DFT results

We ran DFT-r2SCAN on an excess oxygen atom in a-Ta<sub>4</sub>N<sub>5</sub> (in one cell, at the highest saddle of the easiest endless path, with nearby atoms Ta 1.96, Ta 2.05, Ta 2.11, N 2.15 Å away) (remark: a learned potential made the glass; no mode is imaginary here, as the unstable one also moves the host) and found that its lowest of the three normal-mode frequencies of oxygen in a rigid host is 373 1/cm, its ν<sub>2</sub> of O (fixed host, ν<sub>1</sub> ≤ ν<sub>2</sub> ≤ ν<sub>3</sub>) is 527 1/cm and its vibration frequency of the stiffest of the three oxygen modes in a static host is 718 1/cm.

When the reaction Ru(PhEt)(Et-chd) → Ru(PhEt)* + Et-chd (Ru(PhEt)(Et-chd) = (1-ethyl-1,4-cyclohexadiene)(ethylbenzene)ruthenium) on amorphous TiO<sub>2</sub> with 4.1 OH/nm² (A = 1.46 nm², P = 10 Pa) is calculated with transition-state theory on optB88-vdW//r²SCAN+rVV10 (remark: r2SCAN+rVV10 missed its lab check on sticking probabilities; a higher saddle may lie on the way; a lower path may exist; an upper limit; its electronic state is in doubt; may be too low, as electrons probably enter the slab's coarsely sampled conduction band; one patch of a glass that a learned potential made), the log10 of the reactive sticking probability at 250 °C is -6.8.

We ran rev-vdW-DF2 on the reaction MoO2(acac)* → MoO(acac)* + O* on Mo(111) (acac: acetylacetonate) (remark: this method missed its lab check) and found that its intrinsic activation energy of the surface step, from the adsorbed reactant is 0.73 eV.

We ran transition-state theory on optB88-vdW//r²SCAN+rVV10 on the reaction Hf(NEtMe)4 → HfC12H32N4* (in which the surface's N-Si bond parts; Hf(NEtMe)4 = tetrakis(ethylmethylamido)hafnium) on amorphous Si<sub>3</sub>N<sub>4</sub> with 4.3 NH<sub>2</sub> and 4.3 NH per 100 Å² of surface (A = 2.33 nm², P = 10 Pa) (remark: r2SCAN+rVV10 missed its lab check on sticking probabilities; its edge-sharing tetrahedra may be unusually reactive; one patch of a glass that a learned potential made; other bonds change too; the slab has a lower form; with estimated vibrations) and found that its log10 of the rate constant from the adsorbed state in s⁻¹ at 250 °C is -0.6.

We ran HSE06 (partly with r²SCAN force constants) + T-matrix and Boltzmann transport on Nb at the C position (NbC) in zinc-blende carborundum (charge state +1, off-center Nb, free-carrier scattering neglected) (remark: the same calculation in r2SCAN missed its lab check on dopants that give free carriers; the defect's scattering is probably a little low; may not be converged in the phonon mesh; from a small supercell, whose images affect the defect strongly) and found that its defect concentration at which κ<sub>latt</sub>(300 K) is 10% below its defect-free value is 1.2e+18 cm^-3 and its defect concentration at which κ<sub>latt</sub>(300 K) is 50% below its defect-free value is 2.7e+19 cm^-3.

We ran CCSD(T)//ωB97X-D3(BJ) on the gas-phase ion-pair formation e⁻ + SiH2(OEt) → SiH2⁻ + OEt⁺ (rearranged) + e⁻ (remark: not checked against measurements) and found that its thermochemical onset at 0 K is 8.97 eV.

When an In atom (neighbours O at 2.10, 2.11, 2.16, 2.17 and 2.22 Å; nearest metal In at 3.15 Å; 2.14 Å from the defect) at an O vacancy (charge +2; the missing O was bonded to 4 In; nearest metals In at 2.1 Å, In at 2.5 Å, In at 2.6 Å, In at 2.7 Å and Zn at 3.6 Å) in amorphous InGaZnO_x (In/Ga/Zn molar ratio 2/1/1) is calculated with DFT-r2SCAN (remark: such values missed their lab check, which had only other elements; a learned potential made the glass), the C_Q (e²qQ/h) of ¹¹⁵In is 219 MHz and the quadrupolar asymmetry is 0.86.

We ran HSE06 ΔSCF on r²SCAN+rVV10 geometries on an F atom (bonded to C, and to Si of the surface) of intact adsorbed CH3F on bare Si(100), with buckled dimers (p(2×2)) (coverage 0.85 per nm²) (remark: less sure, as electrons probably drifted into a level that the hole pulls down) and found that its binding energy E<sub>b</sub> of the fluorine 1s level with respect to the vacuum level of the surface without adsorbates (calibrated to one measured line) is 692.48 eV.